{"compound": "ReFe3", "space_group": "P63/mmc", "system": "substitutional cadmium on the rhenium site (CdRe), doped with 25% cadmium", "method": "PBEsol", "unit cell dimension a [Å]": 5.080, "cell parameter along the c axis [Å]": 4.058, "average bond length at the dopant site (12 nearest neighbors) [Å]": 2.576, "ΔV_atom/V_atom [%]": 3.510}
{"compound": "BiSbSeTe2", "space_group": "R3m", "system": "free-standing 2D crystal, 1-layer slab", "method": "HSE06@PBE", "calculated min. direct gap [eV]": 1.723}